DFT results

At the r²SCAN level, Dy2Au2Sn (P42/mnm, No. 136) shows a nearest-neighbour spacing d(Au–Au) of 2.83 Å, a dNN(Dy–Au) of 2.91 Å and a dNN(Au–Sn) of 3.09 Å. At the r²SCAN+U level, Tl2CoF6 (C2/m, No. 12) shows a 2p-projected electron count per F site in the occupied bands of 5.6 and an occupied F 2p band center relative to the Fermi level of -3.75 eV. According to r²SCAN, Mn5Al8 (I-43m, No. 217) has a 3d-projected electron count per Mn site in the occupied bands of 5.9, an occupied Mn 3d band center relative to the Fermi level of -2.44 eV, a 3p-projected electron count per Al site in the occupied bands of 2.4 and an occupied Al 3p band center relative to the Fermi level of -4.08 eV. According to r²SCAN+rVV10, Mn3CrSe8 (R-3m, No. 166) has a (ρλ)_max (worst transport axis) of 80.6 ×10⁻¹⁶ Ω m² and a degree of transport spin polarisation of 51 %. According to r²SCAN, Pd2Au6Ga (P-1, No. 2) has a formation enthalpy of -0.13 eV/atom. At the r²SCAN+rVV10 level, Ca5Y3Se8 (R-3m) shows a wavelength at the reflectance minimum of 640 nm and a reflectivity at the bottom of the spectral dip of 4 %. According to r²SCAN, YCuSi (P-6m2) has a real part of the dielectric function at 633 nm of -6.4 and an absorptive part ε2 of the complex permittivity for 633 nm light of 7.4. According to r²SCAN, La3Cu4Sn4 (Immm) has an unscreened free-electron (Drude) plasma energy of 2.78 eV, a minimum Drude plasma frequency over polarization directions of 2.40 eV, a lowest volume plasmon energy Ep of 13.09 eV, an αs (opaque sample) of 50 %, a daylight transmittance of a 10 nm film of 22 % and a width of the hyperbolic frequency range of 0.00 eV. At the r²SCAN+rVV10 level, CsKS (Pnma, No. 62) shows a Bader partial charge averaged over Cs sites of 0.74 e, a Bader partial charge averaged over K sites of 0.77 e and a Bader partial charge averaged over S sites of -1.51 e. At the r²SCAN+rVV10 level, (H3O)2SnF6·2H2O (P21/c) shows an E_hull of 0.0 meV atom⁻¹, a crystal binding energy relative to isolated atoms of 3.69 eV/atom, a ρ_calc of 2.43 g cm⁻³ and a ΔEf with SOC of -1.618 eV/atom. According to r²SCAN, Ba2BeO3 (Cmce, No. 64) has a CBM effective mass of 0.80 m_e. At the r²SCAN level, Lu(SeO3)Cl (Pnma, No. 62) shows an energy separation ΔE to the next valence band of 0.00 eV. According to r²SCAN, ScMo6S8 (R-3, No. 148) has a Bader partial charge averaged over Sc sites of 1.87 e, a Bader partial charge averaged over Mo sites of 0.98 e and a Bader partial charge averaged over S sites of -0.97 e. According to r²SCAN, BaAu7Ge2 (Cmmm, No. 65) has an average interband ε₂ between 800 and 2500 nm of 31. According to r²SCAN, Ti3VC4 (I4/mmm) has a Drude plasma frequency of 4.36 eV, a root-mean-square Fermi velocity of 4.96 ×10⁵ m/s, a figure of merit ρ0λ of 13.1 ×10⁻¹⁶ Ω m², a smallest principal plasma frequency of 4.32 eV, a largest intraband plasma frequency of 4.45 eV and a ρλ product along the best axis of 12.2 ×10⁻¹⁶ Ω m². At the r²SCAN+rVV10 level, Lu5Au2Te2 (Cmce) shows an unscreened free-electron (Drude) plasma energy of 1.61 eV, a minimum Drude plasma frequency over polarization directions of 0.92 eV, a lowest volume plasmon energy Ep of 14.97 eV, an αs (opaque sample) of 53 %, a daylight transmittance of a 10 nm film of 36 % and a width of the hyperbolic frequency range of 0.00 eV. According to r²SCAN, DyRuB2 (Pnma) has an elastic shear modulus of 116 GPa, a Young's modulus of 290 GPa, a Poisson ratio (ν) of 0.25, a ρ_calc of 9.58 g cm⁻³, an incompressibility K of 195 GPa and a universal anisotropy factor AU of 0.14. At the r²SCAN level, ScAuAl4Ge2 (R-3m, No. 166) shows a CIE L* of 78, a color coordinate a* of -3, a CIE b* of 3 and a CIE 1976 a,b chroma of 4. According to r²SCAN+rVV10, Cs2Cu2PdBr6 (C2/m, No. 12) has a Bader partial charge averaged over Cs sites of 0.84 e, a Bader partial charge averaged over Cu sites of 0.53 e, a Bader partial charge averaged over Pd sites of 0.37 e and a Bader partial charge averaged over Br sites of -0.52 e. At the r²SCAN level, Hf4RhZn3 (P4/mmm, No. 123) shows an interband imaginary permittivity ε″ at 3 eV of 13 and an interband imaginary permittivity ε″ at 5 eV of 9.6. At the r²SCAN level, Ba2Cu5F14 (C2/c) shows a calculated lowest direct bandgap of 1.21 eV. At the r²SCAN level, Li2PuPN (I4/mcm) shows an EFG Vzz (Li) of -0.196 ×10²¹ V/m², an asymmetry parameter of the electric field gradient at Li of 0.14, a magnitude of the Li quadrupole coupling constant of 0.189 MHz, a highest Li NQR frequency of 0.095 MHz, an EFG Vzz (P) of 0.93 ×10²¹ V/m² and an asymmetry parameter of the electric field gradient at P of 0.10. According to r²SCAN, Ti2MnIr (Fm-3m) has a 3d-projected local density of states at the Fermi level per eV per titanium atom of 0.18, a 3d-projected local density of states at the Fermi level per eV per manganese atom of 0.17 and a 5d-projected local density of states at the Fermi level per eV per iridium atom of 0.040. At the r²SCAN level, CrRh2O6 (P42/mnm, No. 136) shows a Bader partial charge averaged over Cr sites of 2.07 e, a Bader partial charge averaged over Rh sites of 1.71 e and a Bader partial charge averaged over O sites of -0.91 e. At the r²SCAN+U level, CsCuRu2O8 (R-3) shows a Drude plasma frequency of 0.68 eV, a root-mean-square Fermi velocity of 1.01 ×10⁵ m/s, a figure of merit ρ0λ of 124 ×10⁻¹⁶ Ω m², a smallest principal plasma frequency of 0.33 eV, a largest intraband plasma frequency of 0.80 eV and a ρλ product along the best axis of 94.6 ×10⁻¹⁶ Ω m². At the r²SCAN level, monoclinic HfMo2O8 (C2/c, No. 15) shows a Pugh ratio (K/G) of 2.22, a longitudinal sound velocity of 5.43 km s⁻¹, a transverse speed of sound of 2.88 km s⁻¹, a mean sound speed of 3.22 km s⁻¹, a TD of 409 K and a κL,min of 1.1 W/mK. At the r²SCAN+rVV10 level, Sr3AlP3 (Pnma) shows a 3p-projected electron count per Al site in the occupied bands of 1.9, a 3p-projected electron count per P site in the occupied bands of 4.6 and a P 3p-band center vs. VBM (occupied states) of -1.52 eV. According to r²SCAN, La8IrAu2C (P-1) has a 5d-projected local density of states at the Fermi level per eV per lanthanum atom of 0.96, a 4f-projected local density of states at the Fermi level per eV per lanthanum atom of 0.093, a 5d-projected local density of states at the Fermi level per eV per iridium atom of 0.21, a 5d-projected local density of states at the Fermi level per eV per gold atom of 0.059 and a 2p-projected local density of states at the Fermi level per eV per carbon atom of 0.18. According to r²SCAN+rVV10, PbTcCl6 (C2/m, No. 12) has a net magnetic moment μ of 0.00 Bohr magnetons per atom. According to r²SCAN, Zr3NbZn2 (Cmmm) has a CIE L* of 79, a color coordinate a* of -2, a CIE b* of -1 and a CIE 1976 a,b chroma of 2. At the r²SCAN+rVV10 level, LaAgSe2 (R-3m, No. 166) shows an EFG Vzz (Ag) of 2.06 ×10²¹ V/m², an asymmetry parameter of the electric field gradient at Ag of 0.00, an EFG Vzz (La) of 6.03 ×10²¹ V/m², an asymmetry parameter of the electric field gradient at La of 0.00, a magnitude of the La quadrupole coupling constant of 30.0 MHz and a highest La NQR frequency of 6.44 MHz. At the r²SCAN level, La3Pd2Sn3 (Cmcm, No. 63) shows an EFG Vzz (Pd) of 6.37 ×10²¹ V/m², an asymmetry parameter of the electric field gradient at Pd of 0.03, a magnitude of the Pd quadrupole coupling constant of 102 MHz and a highest Pd NQR frequency of 30.5 MHz.